{"compound": "In2Ga3N5", "space_group": "R3m", "method": "BLYP", "hole mass (harmonic mean over directions) [m_e]": 0.215}
{"compound": "tetragonal AgBa2O6Sb", "space_group": "I4/m, no. 87", "system": "uniaxially strained by +1.2% along [001]", "method": "r²SCAN", "remark": "doubtful: two programs disagree under PBEsol", "hole mass (harmonic mean over directions) [m_e]": 2.492}
{"compound": "3R-copper indium oxide", "method": "r²SCAN+rVV10", "remark": "doubtful", "hole mass (harmonic mean over directions) [m_e]": 3.207}
{"compound": "monoclinic PtS8Sn2Zr", "space_group": "C2/m, no. 12", "method": "DFT-LDA", "hole mass (harmonic mean over directions) [m_e]": 0.888}
{"compound": "beta-beryllium oxide", "system": "(100) biaxial strain, ε∥ = +3%, ε⊥ = 0", "method": "DFT-LDA", "hole mass (harmonic mean over directions) [m_e]": 1.272}
{"compound": "rhombohedral At2FLa", "space_group": "R3m, no. 160", "method": "vdW-DF2", "hole mass (harmonic mean over directions) [m_e]": 0.603, "shear modulus (Hill average) [GPa]": 9.26, "Young's modulus (Hill average) [GPa]": 24.28, "elastic constant C11 [GPa]": 58.77, "elastic constant C12 [GPa]": 26.40}
{"compound": "trigonal F6GeLiRb", "space_group": "P312, no. 149", "method": "GGA-PBEsol", "remark": "doubtful", "hole mass (harmonic mean over directions) [m_e]": 7.798}
{"compound": "tetragonal CO2 (carbon dioxide)", "space_group": "P42/mnm, no. 136", "system": "P = 0.5 GPa", "method": "GLLB-SC", "remark": "doubtful", "hole mass (harmonic mean over directions) [m_e]": 3.233}
{"compound": "CsHg2InTe4", "space_group": "I222", "method": "PBEsol+D3(BJ)", "remark": "doubtful: it relaxed to a cell whose proportions differ from the given one's by over 8%", "hole mass (harmonic mean over directions) [m_e]": 0.645}
{"compound": "monoclinic AuGeInS2Se2", "space_group": "C2, no. 5", "system": "uniaxially strained by -0.8% along [100]", "method": "r²SCAN", "remark": "doubtful", "hole mass (harmonic mean over directions) [m_e]": 1.299}
{"compound": "rhombohedral F6TaTl", "space_group": "R-3m, no. 166", "method": "OFR2", "hole mass (harmonic mean over directions) [m_e]": 1.563}
{"compound": "tetragonal AlLuTe4Zn", "space_group": "I-4, no. 82", "method": "BEEF-vdW", "hole mass (harmonic mean over directions) [m_e]": 1.641}
{"compound": "GeSiO4", "space_group": "Fdd2", "method": "GGA-PBEsol", "hole mass (harmonic mean over directions) [m_e]": 2.770}
{"compound": "C2H12Ga2N2", "space_group": "P21/c", "system": "at 2 GPa", "method": "r²SCAN+D3(BJ)", "remark": "doubtful", "hole mass (harmonic mean over directions) [m_e]": 2.128}
{"compound": "Sn5CdSe6", "space_group": "C2/m", "method": "r²SCAN", "remark": "doubtful: the gap is so narrow that the bands may be inverted", "hole mass (harmonic mean over directions) [m_e]": 0.154}
{"compound": "rhombohedral Cd3MgTe4", "space_group": "R3m, no. 160", "method": "TASK", "hole mass (harmonic mean over directions) [m_e]": 0.343}
{"compound": "tetragonal BiO4Y", "space_group": "I41/amd, no. 141", "system": "(001) biaxial strain, ε∥ = -2.4%, ε⊥ = 0", "method": "r²SCAN", "hole mass (harmonic mean over directions) [m_e]": 0.777, "energy relative to the unstrained cell [meV/atom]": 15.86, "mean in-plane stress, positive in tension [GPa]": -6.767}
{"compound": "orthorhombic AlGa4InN6", "space_group": "Pmm2, no. 25", "method": "r²SCAN", "hole mass (harmonic mean over directions) [m_e]": 0.468, "median energy of the optical transitions [eV]": 7.731}
{"compound": "orthorhombic CsCN (cesium cyanide)", "space_group": "Pmmn, no. 59", "method": "GGA-PBEsol", "remark": "doubtful", "hole mass (harmonic mean over directions) [m_e]": 1.984}
{"compound": "CuSbS2", "space_group": "R3m", "method": "mBJ", "hole mass (harmonic mean over directions) [m_e]": 0.347}
{"compound": "triclinic C4H4Cl2", "space_group": "P-1, no. 2", "method": "rVV10", "hole mass (harmonic mean over directions) [m_e]": 3.166}
{"compound": "monoclinic C7H5P", "space_group": "Pc, no. 7", "method": "HISS+SOC", "remark": "doubtful", "hole mass (harmonic mean over directions) [m_e]": 2.263}
{"compound": "trigonal MgPb5Se2Te4", "space_group": "P3m1, no. 156", "method": "GGA-PBEsol", "hole mass (harmonic mean over directions) [m_e]": 0.218}
{"compound": "triclinic C10H6S2", "space_group": "P-1, no. 2", "system": "P = 0.5 GPa", "method": "r²SCAN+D3(BJ)", "remark": "doubtful", "hole mass (harmonic mean over directions) [m_e]": 2.850}